DFT results

- TaGe2 (space group P6222): DFT (PBEsol) D_calc 11.42 g/cm³, energy relative to the most stable decomposition products -73 meV atom⁻¹, N(EF) 0.41 per eV per atom [experiment: density 11.392 g/cm³ (CrSi2 type, X-ray density)]
- Zr4RhH12 (space group Im-3m): r2SCAN meta-GGA cell volume per atom 8.3 A^3/atom
- Hg3Au2 (210) (space group No. 213): r2SCAN meta-GGA specific surface energy 0.19 J m-2
- Ga4NiCu9Li2S16 (space group No. 121): r2SCAN meta-GGA formation enthalpy -0.59 eV atom⁻¹
- MoZn3O4 (space group No. 131), temperature: 300: Boltzmann equation in r2SCAN+U mean relative phonon linewidth at 300 K (BTE, r2SCAN+U) 0.74 %, coherence fraction κC/κL at 300 K (r2SCAN+U, BTE) 2.22 %
- Se3S (space group No. 152): r2SCAN meta-GGA magnetic moment per atom 0.00 μB per atom
- Sn4AlGaRb2 (101) (space group No. 4): r2SCAN meta-GGA specific surface energy 0.36 J m-2
- PtNi4 (231) (space group No. 87): r2SCAN meta-GGA work function φ 4.65 eV
- LiAlSiS4 (space group C2221): r2SCAN+rVV10 formation enthalpy -1.12 eV atom⁻¹
- Zn3Li2GeP4 (space group No. 121): r2SCAN meta-GGA D_calc 3.89 g/cm³, energy relative to the most stable decomposition products 44 meV atom⁻¹, cohesive energy 2.97 eV atom⁻¹
- NdZn3Pb (space group I4mm): r2SCAN meta-GGA bulk modulus B 68 GPa
- 2H-AlN, temperature: 300: HSE06 hybrid DFT component of the lattice thermal conductivity tensor along c at 300 K (DFT-HSE06, BTE) 311.59 W/(m·K) [experiment: thermal conductivity 170 W/(m K) (packaging material)]
- BeSiS3 (space group No. 132): G₀W₀@r2SCAN min. Eg^dir (G0W0, r2SCAN start) 4.61 eV, G₀W₀/r²SCAN gap difference Eg(direct) − Eg(fundamental) 0.48 eV
- Ni2GeO4 (space group Fd-3m): r2SCAN meta-GGA cell volume per atom 9.9 A^3/atom
- BeGeP2 (space group No. 51): r2SCAN meta-GGA D_calc 3.41 g/cm³, energy relative to the most stable decomposition products 87 meV atom⁻¹, cohesive energy 3.87 eV atom⁻¹
- MoPrN3 (space group No. 80), temperature: 300: Boltzmann equation in r2SCAN mean fractional phonon linewidth ⟨Γ/ω⟩ at T = 300 K from r²SCAN 2.8 %, relative coherence contribution to the lattice thermal conductivity at 300 K (BTE, r2SCAN) 45.76 %